DFT results

* Al$_6$P$_2$AsSb$_3$ (space group #25), neutral Al$_{P}$ center (site 2 of 2), 24-atom simulation cell: r2SCAN average outward displacement of the defect's nearest neighbors 0.139 Å, max. displacement of host atoms 0.166 Å
* Zr$_4$S$_5$O$_3$ (space group #6): PBEsol volume per atom 18.3 Å³/atom
* SrLaAlO4 (space group I4mm), Br substituting for O (site 2 of 3), 1 in 20: PW91 (remark: doubtful) total magnetic moment per cell 0.110 μB, largest local magnetic moment (spin contribution) 0.012 μB
* WMoTe$_4$ (space group #6), atomically thin sheet, 1 monolayer: PBE+D3(BJ) work function 4.40 eV